[rev-vdW-DF2] sublimation Zn2(C9H18NO)2(Et)2(s) → Zn2(C9H18NO)2(Et)2(g) (C9H18NO has SMILES CC1(C)CCCC(C)(C)N1[O-]), molecular crystal in P-1, 1 formula unit in the primitive cell, disorder replaced by one ordered configuration (remark: this method missed its lab check on differences between like compounds): ZPE(gas) − ZPE(crystal) = -2.3 kJ mol⁻¹
[rev-vdW-DF2] sublimation Ga2(C5H4N)2(Me)4(s) → Ga2(C5H4N)2(Me)4(g) (C5H4N has SMILES [c-]1ccccn1), ordered representation of a disordered molecular crystal, in space group C2/c, primitive cell containing 4 formula units (remark: this method missed its lab check on differences between like compounds): ZPE(gas) − ZPE(crystal) = -2.8 kJ mol⁻¹